{"formula": "MgBe3O4", "sg": "Pmn21", "xc": "r²SCAN", "energy of formation [eV/atom]": -2.90}
{"formula": "Li3(O2)2", "sg": "P-6m2", "xc": "HSE06", "calculated least direct gap [eV]": 0.91}
{"formula": "Sc2Zr3Pt3", "sg": "P63/mcm", "xc": "GGA-PBEsol", "energy of formation [eV/atom]": -0.89}
{"formula": "RhIr2Sn3", "sg": "P63/mmc", "xc": "r²SCAN", "shear modulus [GPa]": 57, "Young's modulus [GPa]": 154}